DFT results

According to HSE06 + spin-orbit coupling, Cu1 S1 Sr1 Te2 Y1 in Cmcm has an intrinsic a-axis thermopower at 900 K of 9 μV K⁻¹. According to r²SCAN, Sc$_3$Zr$_2$Fe$_2$ in C2/m, no. 12 has a θ$_{CW}$ of 155 K and a lowest magnon velocity of 18 km/s. According to r²SCAN, CaZrIr$_2$Al in I-4m2, no. 119 has a V$_{zz}$ at the Ir nucleus of -20.0 ×10²¹ V/m², an EFG asymmetry parameter η at the Ir site of 0.77, an unsigned quadrupole coupling constant (QCC) of Ir of 395 MHz and an Ir NQR frequency ν$_{NQR}$ (highest line) of 216 MHz. At the r2SCAN+rVV10 with HSE06 band edges level, P-3m1 TiSe2(0001) on R3m Sb2TeSe2(0001) (remark: this method failed a lab check: a barrier's change between two metals on one substrate) shows an n-type SBH of 0.21 eV and a p-type SBH of 0.13 eV. According to r2SCAN with HSE06 band edges, the Ba self-interstitial in BaHf$_2$O$_5$ in C2/m, no. 12 (in the growth that favours it most) (remark: further charges may be stable) has a defect formation energy at the valence band maximum (q = +2) of -4.66 eV. At the r²SCAN level, kuksite (Pb$_3$Zn$_3$(TeO$_6$)(PO$_4$)$_2$) shows a root-mean-square displacement of Pb along one axis at 0 K of 0.037 Å, a root-mean-square displacement of Zn along one axis at 0 K of 0.043 Å, a root-mean-square displacement of P along one axis at 0 K of 0.043 Å, a root-mean-square displacement of Te along one axis at 0 K of 0.031 Å and a root-mean-square displacement of O along one axis at 0 K of 0.063 Å. At the HSE level, a F-on-O substitution paired with a F-on-O substitution in zircon (ZrSiO$_4$) (remark: shallow levels aren't counted) shows a most positive stable net charge of 2 e and a lowest stable q of -2 e. At the HSE06 + spin-orbit coupling level, Ba$_4$Bi$_2$O in I4mm, no. 107 shows an undoped Seebeck coefficient at 600 K in the density-of-states scattering model of -1 μV K⁻¹ and an undoped Seebeck coefficient at 900 K in the density-of-states scattering model of 5 μV K⁻¹. According to r²SCAN, KBePO$_4$ in Pna2$_1$, no. 33 (at 300 K) has a frequency at which the normalised accumulated lattice thermal conductivity reaches 50% of 85 cm^-1. According to r2SCAN + spin-orbit coupling, Fe3SnGe2 in P6/mmm has a magnetocrystalline anisotropy constant of -1.09 MJ/m³ and a magnetocrystalline anisotropy energy of -0.21 meV per magnetic atom. At the r²SCAN level, MnIr$_2$Al$_8$ in Immm, no. 71 shows a V$_{zz}$ at the Ir nucleus of -13.2 ×10²¹ V/m² and an EFG asymmetry parameter η at the Ir site of 0.64. At the r2SCAN+rVV10 level, AuSbSe in Pca2$_1$, no. 29 shows a V$_{zz}$ at the Au nucleus of 24.6 ×10²¹ V/m², an EFG asymmetry parameter η at the Au site of 0.26, an unsigned quadrupole coupling constant (QCC) of Au of 325 MHz and an Au NQR frequency ν$_{NQR}$ (highest line) of 164 MHz. At the HSE level, the Bi self-interstitial in Mg$_3$BiN in Pm-3m, no. 221 (remark: further charges may be stable) shows a (3+/+) CTL above the VBM of 0.11 eV, a (3+/+) CTL below the CBM of 1.15 eV, a (+/0) CTL above the VBM of 0.37 eV, a donor ionization energy (+/0) of 0.89 eV, an acceptor ionization energy (0/-) of 0.50 eV and a (0/-) CTL below the CBM of 0.76 eV. At the r2SCAN + spin-orbit coupling level, Cr$_2$RhPt in I-4m2, no. 119 shows an orbital moment of Pt for a-axis magnetisation of -0.031 Bohr magnetons. According to DD-RSH-CAM, a Cl-on-O substitution in KC$_3$O$_4$N$_3$ in C2/m, no. 12 (site 8j at 0.19 0.25 0.69) has a (+/0) CTL above the VBM of 0.87 eV, a donor ionization energy (+/0) of 1.76 eV, an acceptor ionization energy (0/-) of 2.60 eV and a (0/-) CTL below the CBM of 0.03 eV. According to r2SCAN with HSE06 band edges, a Nd-on-Ba substitution in Ba$_3$Al(BO$_3$)$_3$ in R-3, no. 148 (in the growth that favours it most) has a formation energy ΔE$_f$ with the Fermi level at the center of the bandgap of 0.38 eV.